Calculated properties

crystal & symmetry & case & functional & remark & result \\
\hline
Nb2HfSi2 & P4/mbm & (100)-oriented surface, film 6.8 angstroms in thickness & HISS+SOC & - & computed band gap 0.0 eV \\
Ga2NbZr3C2 & P3m1 & - & PET-OMAD-S (machine-learned potential) & without LO-TO splitting & highest zone-center phonon 605 cm-1 \\
Al2IrSc & Cmcm & (001)-oriented surface, film 10.5 angstroms in thickness & PBEsol & - & surface energy 1.8 J/m2 \\
RhNb & Pmma & rhodium-site cobalt (site 2 of 2), 1 in every 12 substituted & r2SCAN+rVV10 & doubtful: it includes the strain energy of another functional's geometry & substitution energy 1.2 eV \\
β-gadolinium molybdate & P-42_1m & oxygen-site chlorine (site 3 of 4), 1 in every 24 substituted & r2SCAN & doubtful: it includes the strain energy of another functional's geometry & substitution energy 2.6 eV \\
InGd3O6 & R-3 & - & HSE06 & - & computed widest gap near the Fermi level 4.831 eV; computed gap between filled and empty levels 4.831 eV; largest spin moment on one atom 6.926 μB \\
MoW2S4Te2 & - & neutral tellurium-on-sulfur antisite (site 4 of 4) in a sheet, cell size N_atoms = 27 & HSE06 & doubtful & electron affinity 3.2 eV \\
CuAg & R-3m & (11-20)-oriented surface, film 4.1 angstroms in thickness & PBEsol & - & density of states within about 0.2 eV of the Fermi level 0.297 states/eV per atom \\